First-principles data

At the RPBE on r2SCAN+rVV10 geometries level, the short-circuited Ru(0001)/Pca2_1-Hf0.5Zr0.5O2(111)/Ru(0001) heterostructure (6-cation-layer ordered-alloy film, hcp Ru coherently strained to it, single domain, abrupt interfaces, cubic fluorite as the polarization reference, 1/4 O added at the top contact per cation of the outermost layer, polarized upward) (remark: not checked against measurements) shows an E_z in the film (+z along the out-of-plane polarization) of 0.9 MV/cm.

At the PBEsol on r2SCAN+rVV10 geometries level, a T-phase (P4mm) PbTiO3 (001) layer between two grounded Pt (001) contacts (17 cation planes thick, ending in TiO2, fcc Pt strained to fit the film, abrupt single-domain model, with Nb in place of all the outermost cations at its top interface, polarized toward the top interface) (remark: not checked against measurements) shows an E_z in the film (+z along the out-of-plane polarization) of -0.5 MV/cm.